DFT results

At the WC level, Pb2ZrTiO6 (lead zirconate titanate 50/50) [R3m, rhombohedral] shows a calculated E_gap of 2.49 eV.